Simulation summary

With PBE, we obtain for AlB2-type ScB2 [P6/mmm] a density of 3.67 g/cm³, an energy above competing phases of -448 meV/atom, a cohesive energy of 6.38 eV/atom and a states at Fermi level of 0.32 per eV per atom. In experiments on ScB2 (P6/mmm), the density is 3.67 g/cm³ (hexagonal, theoretical density).
Calculations on GaMoO(AsO4)2 [P4cc] with r2SCAN+U yield a volume of 13.9 Å³/atom.
Calculations on tetragonal CaMgF4 [I4_1/a] with r2SCAN yield an electronic permittivity by r2SCAN of 2.08.
Calculations on triclinic BaSrTiO4 [P-1] with r2SCAN yield a density of 4.81 g/cm³ and a cohesive energy of 6.12 eV/atom.
Calculations on orthorhombic BaZnF4 [Cmcm] with r2SCAN+rVV10 yield a shear modulus of 27.8 GPa and a Young's modulus of 73.9 GPa.
With r2SCAN+rVV10, we obtain for Cs2PbSn [Pnn2] a magnetic moment of 0.00 μB/atom.
With r2SCAN, we obtain for orthorhombic MnAu2 [Pnma] a volume of 16.8 Å³/atom.
With r2SCAN+rVV10, we obtain for cubic perovskite CsCdBr3 [Pm-3m] a density of 4.86 g/cm³, an energy above competing phases of 18 meV/atom and a cohesive energy of 2.79 eV/atom. When CsCdBr3 (hexagonal, P63/mmc) is measured, the density is 4.77 g/cm³.
Calculations on Ta4VB5 [Cmcm] (no spin) with PBE yield a formation energy of -0.81 eV/atom.
Calculations on CeZrAs4 [Pmn21] with r2SCAN yield a density of 6.98 g/cm³, an energy above competing phases of 26 meV/atom, a cohesive energy of 4.56 eV/atom and a states at Fermi level of 0.16 per eV per atom.
With r2SCAN, we obtain for tetragonal ScPt4AuGe [P4/mmm] (no spin) a volume of 16.4 Å³/atom.
Calculations on monoclinic SrSbAs [P2_1/m] with r2SCAN+rVV10 yield a magnetic moment of 0.00 μB/atom.